Calculated properties

When Y$_6$Zn$_5$Sn [Immm, No. 71] is calculated with r²SCAN, the Sn 5p orbital occupancy per atom is 3.3 and the barycentre of the filled part of the Sn 5p band referenced to the Fermi energy is -2.37 eV.
When Y6Si2Te3Se [C2/m] is calculated with r2SCAN+rVV10, the Y 4d orbital occupancy per atom is 2.1, the barycentre of the filled part of the Y 4d band referenced to the Fermi energy is -3.08 eV, the Si 3p orbital occupancy per atom is 3.3, the barycentre of the filled part of the Si 3p band referenced to the Fermi energy is -1.91 eV, the Te 5s orbital occupancy per atom is 1.6 and the barycentre of the filled part of the Te 5s band referenced to the Fermi energy is -12.35 eV.